DFT results

Ru4Ir5Co3 (space group P3m1) | SCAN+rVV10 (remark: doubtful: it includes the strain energy of another functional's geometry) | formation energy per atom: 0.08 eV atom⁻¹
Ge9Si7 (space group P3m1) | DFT-HSE06 | calculated largest gap near EF: 0.872 eV | calculated energy gap between occupied and unoccupied states: 0.872 eV
Ti2SnO6 (space group P-31m) | DFT-r2SCAN | calculated Eg^dir: 2.862 eV
Ti3Ge (space group Pm-3n, no. 223), neutral Ti monovacancy, 32-atom cell, Ge-rich | PET-OMAD-S (machine-learned potential) | formation energy E_f: 0.90 eV
HfInSe2(11-20) surface (space group R3m, no. 160), 5.4 Å film | DFT-HSE06 (remark: doubtful: it includes the strain energy of another functional's geometry) | γ_surf: 0.51 J/m^2
Sr2LaTe3 (space group P-3m1), (10-10) surface, 11.9 Å film | DFT-PBEsol | calculated energy band gap: 0.00 eV
Sc2Cu2In (space group P4/mbm), (100) surface, 7.1 Å film | DFT (LDA) | WF: 3.74 eV
Hf2CrSi2(100) surface (space group P4/mbm, no. 127), 16.0 Å film | SOGGA (remark: doubtful: it includes the strain energy of another functional's geometry) | γ_surf: 2.79 J/m^2
Mo2Zn, (10-10) film, about 12 Å thick ({211} on the underlying cubic axes) | DFT-HSE06 | calculated energy band gap: 0.00 eV
Hf2ZrNbN4(100) surface (space group I-4m2, no. 119), 11.2 Å film | DFT-HSE06 | WF: 2.24 eV
Rh2CoAl (space group Fm-3m), (110) surface, 4.2 Å film | DFT-PBEsol | γ_surf: 2.20 J/m^2
tetragonal YNbO4 (space group I41/a), (001) surface, 13.6 Å film | SCAN+rVV10 | E_vac − E_VBM: 7.60 eV
In5NP4 (space group Cm), neutral P vacancy (site 3 of 4), 30-atom cell, from the pure elements | DFT-PBEsol | formation energy E_f: 2.06 eV
ZrNbSn2Se8 (space group Pm, no. 6) | rev-vdW-DF2 | volume: 25.7 Å^3/atom
L12 TaRh3 (space group Pm-3m), Ag substituting for Ta, 1 in 8 | DFT-r2SCAN | cell length a: 3.867 angstrom | mean dopant–neighbour distance over the 12 closest atoms: 2.770 angstrom | per-atom volume change ΔV/V0: 0.221 %
SrZrSe3(010) surface (space group Pnma, no. 62), 7.9 Å film | vdW-DF-cx | E_vac − E_VBM: 5.25 eV